* monoclinic potassium magnesium copper telluride KMgCuTe₂ in P2/c, monoclinic: DFT (PBEsol) (remark: doubtful) hole effective mass (harmonic mean over directions) 1.064 mₑ